crystal	case	theory	remark	adsorption energy relative to the isolated gas-phase atom (positive = exothermic) [eV]
a single Ag adatom on bare θ-TaN(0001), ending in Ta	unreacted with the surface	DFT (PBEsol)	the same calculation in r2SCAN+rVV10 missed its lab check	3.40
isolated Sn adatom on clean β-Mo2N(001)	no reaction with the surface	RPBE	the same calculation in r2SCAN+rVV10 missed its lab check	3.52